BNbO4 [F-43m] by GGA-PBEsol -> Hill-averaged shear modulus G$_{H}$ 35.00 GPa, E$_{Hill}$ 96.54 GPa, elastic constant C$_{11}$ 165.1 GPa, elastic constant C$_{12}$ 117.0 GPa, elastic constant C$_{44}$ 45.00 GPa